DFT results

Q: What does SevenNet-l3i5 (machine-learned potential) give for monoclinic W2Re2TeSSe6 (Pm) (remark: doubtful: it includes the strain energy of another functional's geometry)?
A: The energy of mixing from WReSSe3 and WReTeSe3 in the Pmn21 structure is 2.927 meV/atom.